Computed values

1. H6 K2 O6 Ti1 (space group #148): r²SCAN+rVV10 exfoliation energy (E_exf) 16.2 meV/Å², exfoliation energy per atom 38 meV per atom, exfoliation energy of the unrelaxed monolayer 28.2 meV/Å², exfoliation energy relative to a lower-energy bulk stacking 26.7 meV/Å², monolayer ionization potential 5.81 eV
2. Sb2Te3 (space group R-3m): r²SCAN+rVV10 exfoliation energy (E_exf) 20.1 meV/Å², exfoliation energy per atom 64 meV per atom, monolayer ionization potential 5.10 eV
3. Te4 V1 Zr1 (space group #10): r²SCAN+rVV10 exfoliation energy (E_exf) 23.0 meV/Å², exfoliation energy per atom 98 meV per atom, monolayer density of states at the Fermi level 0.36 per eV per atom, work function W of the 2D sheet 5.22 eV, net magnetic moment of the monolayer 1.48 μB per formula unit
4. C10H12CuN2O8S2 (space group #14): r²SCAN+rVV10 exfoliation energy (E_exf) 16.2 meV/Å², exfoliation energy per atom 20 meV per atom, monolayer ionization potential 6.15 eV, single-layer electron affinity 4.16 eV